First-principles data

ScZrCu4Ga2 (P-6m2) by BEEF-vdW (remark: doubtful: it includes the strain energy of another functional's geometry) -> enthalpy of formation -0.31 eV per atom